orthorhombic intermetallic Nb3W (Pmma)
functional: r2SCAN
V/N: 17.3 Å³ per atom

orthorhombic NbNiTe5 (niobium nickel telluride) (Cmcm)
functional: r2SCAN+rVV10
V/N: 26.6 Å³ per atom

NbSbO5 (P21/c)
functional: HSE06
net spin moment: 0.00 Bohr magnetons per atom

orthorhombic CuTl2BrCl2 (Cmmm)
functional: r2SCAN with the gap of HSE06, with independent particles
extinction coefficient k of the film at 193 nm: 1.24
film n at 193 nm: 2.08

Ta2NiRuB4 (Cm)
functional: r2SCAN
V/N: 10.2 Å³ per atom

tetragonal LiCdAl3P4 (lithium cadmium aluminum phosphide) (P-4m2)
functional: r2SCAN+rVV10
theoretical density: 3.05 g/cm3
decomposition energy ΔE_d (compound minus competing phases): 64 meV/atom
cohesive energy E_c: 3.76 eV atom⁻¹

cubic Hg4NiAs4P6 (F-43m)
functional: r2SCAN+rVV10
enthalpy of formation: 0.03 eV atom⁻¹

orthorhombic Ni2CrWO8 (nickel chromium tungsten oxide) (Amm2), (001) surface plane
functional: r2SCAN
γ_surf: 0.84 J/m^2

monoclinic CaNiCo2O6 (calcium nickel cobalt oxide) (Cm)
functional: r2SCAN
V/N: 11.1 Å³ per atom

hexagonal SrBe4TcO7 (strontium beryllium technetium oxide) (P63mc)
functional: r2SCANh
V/N: 8.9 Å³ per atom

triclinic Mn2Li2OF6 (P-1)
functional: r2SCAN+U
modulus of rigidity (G): 28 GPa
Young's modulus: 72 GPa

cubic hafnium dodecaboride (HfB12) (Fm-3m)
functional: r2SCAN
enthalpy of formation: -0.20 eV atom⁻¹

Na2Li2SrBi2 (R-3m)
functional: r2SCAN+rVV10
modulus of rigidity (G): 22 GPa
Young's modulus: 51 GPa

rhombohedral TlScSe2 (thallium scandium selenide) (R-3m)
functional: HSE06
V/N: 26.2 Å³ per atom

tetragonal Cd2SeS (I-42d), temperature: 300
functional: Boltzmann equation in PET-MAD, on a structure that the potential relaxed and DFT didn't
Tr(κ_L)/3 at 300 K (BTE, ML interatomic potential): 6.47 W m⁻¹ K⁻¹
maximum directional lattice thermal conductivity κ_lat at T = 300 K (BTE with MLIP force constants): 6.56 W m⁻¹ K⁻¹
lowest directional lattice thermal conductivity at 300 K from the Boltzmann transport equation with a machine-learning interatomic potential: 6.30 W m⁻¹ K⁻¹
MLIP-based Boltzmann-transport lattice thermal conductivity anisotropy (highest/lowest direction) at 300 K: 1.04
average lattice thermal conductivity without isotope scattering at 300 K from the Boltzmann transport equation with a machine-learned interatomic potential: 6.57 W m⁻¹ K⁻¹
MLIP-BTE average phonon linewidth normalized by frequency at 300 K: 2.57 %

trigonal Nb7TaGa8Ba16O48 (P3m1)
functional: r2SCAN
theoretical density: 6.72 g/cm3
decomposition energy ΔE_d (compound minus competing phases): 16 meV/atom
cohesive energy E_c: 5.99 eV atom⁻¹

ZnB2Se4 (I-4), (103) surface
functional: r2SCAN+rVV10
γ_surf: 0.57 J/m^2

orthorhombic K3Ni2O4 (potassium nickel oxide) (Cmcm)
functional: r2SCAN+U
maximum atomic magnetic moment μ_max: 0.79 Bohr magnetons
μ_0M_s: 0.00 T
energy of the lowest non-ferromagnetic order relative to the ferromagnetic state: -1.2 meV per magnetic atom

tetragonal In2SnTe (indium tin telluride) (I-42d)
functional: r2SCAN+rVV10
enthalpy of formation: -0.20 eV atom⁻¹

MgBe2Ti4N6 (R3m), (0001) surface
functional: r2SCAN
γ_surf: 1.51 J/m^2

Cd2SbAs (Pca21), temperature: 600, bands: hse06, carriers: holes, doping: 19
functional: r2SCAN's bands fitted to HSE06's (with spin-orbit coupling)
band-gap energy of the bands employed, from HSE06 with spin-orbit coupling (SOC): 0.54 eV

monoclinic BeCN2 (Cc)
functional: the Bethe-Salpeter equation (on r2SCAN's bands)
BSE binding energy of the lowest singlet exciton: 0.584 eV
energy of the first bright exciton relative to the lowest singlet exciton: 0.000 meV
energy of the first non-dark singlet exciton relative to the lowest singlet: 0.000 meV
total oscillator strength of the lowest bright exciton: 2.59 per nm³
lowest bright exciton oscillator strength for optimally polarised light: 7.8 per nm³
singlet–triplet energy gap ΔE_ST: 397.0 meV

SrWON2 (P31)
functional: HSE06 with spin-orbit coupling
CB-edge spin splitting Δ_c from HSE06: 191 meV
linear spin-splitting coefficient at the conduction band minimum (HSE06): 0.36 eV Å
Rashba character of the spin texture around the conduction band minimum in HSE06: 0.00 %
fraction of the CBM spin texture along a single axis (HSE06): 100 %
overall uniaxial spin fraction at the conduction band minimum in HSE06: 100 %
ΔE_valley (VBM, HSE06): 0.000 meV

hexagonal Nb3VB8 (niobium vanadium boride) (P6/mmm)
functional: r2SCAN
B_0: 295 GPa

ScZr2 (P6/mmm), spin-orbit: if heavy
functional: isotropic Eliashberg theory in r2SCAN
r2SCAN superconducting transition temperature from isotropic Eliashberg theory including any spin-orbit correction: 7.3 K

orthorhombic intermetallic La12Ni5Bi(100) slab (Immm), spin-restricted
functional: r2SCAN
electron work function: 2.76 eV

hexagonal intermetallic Ni3In2Ga (P6/mmm)
functional: phonons alone in r2SCAN, at 300 K
r2SCAN electron mean free path at 300 K: 20.2 nm

tetragonal Be2GeP2S (I-4m2), temperature: 300
functional: Boltzmann equation in PET-MAD, on a structure that the potential relaxed and DFT didn't
MLIP-BTE fraction of phonon thermal conductivity arising from intermode tunneling at 300 K: 0.12 %
MLIP-BTE ratio of four-phonon to total scattering for heat-conducting modes at T = 300 K: 4.6 %
phonon mean-free-path at a normalised accumulated thermal conductivity of 0.5 at 300 K (Peierls–Boltzmann equation, ML interatomic potential): 225.3 nm
lattice thermal conductivity κ_a at 300 K (Boltzmann transport, ML potential): 71.58 W m⁻¹ K⁻¹
MLIP-based phonon thermal conductivity in the b direction at 300 K from Boltzmann transport theory: 71.58 W m⁻¹ K⁻¹
κ_L along c at 300 K (MLIP-BTE): 30.41 W m⁻¹ K⁻¹

cubic zirconium oxysulfide (ZrOS) (P213), carriers: holes
functional: full matrix elements in PBEsol, on HSE06's bands
hole mobility calculated with full matrix elements: 45 cm² V⁻¹ s⁻¹

RaTiO3 (P4mm)
functional: r2SCAN
remark: without LO-TO splitting
ω_max(Γ): 635 cm⁻¹

orthorhombic Li2Ba3Fe4As6 (lithium barium iron arsenide) (Fmmm), wavelength: 5000, thickness: 10
functional: r2SCAN, for the best-conducting or the mean polarisation
ħω at interband Im ε = 1 (best-conducting or mean polarization): 0.44 eV

cubic cobalt disulfide (CoS2) (Pa-3), start: PBEsol
functional: G0W0@PBEsol
electron lifetime at 2 eV (G0W0 on PBEsol): 4.1 fs
hot-electron inelastic scattering length at 2 eV by G0W0 starting from PBEsol: 0.8 nm
τ_h at 2 eV (G₀W₀, PBEsol starting point): 3.8 fs
hole IMFP at 2 eV from PBEsol-based G0W0: 0.4 nm
hot-electron inelastic scattering length at 5 eV by G0W0 starting from PBEsol: 1.2 nm
ratio of majority-spin to minority-spin electron inelastic mean free paths at 2 eV (G0W0 on PBEsol): 1.4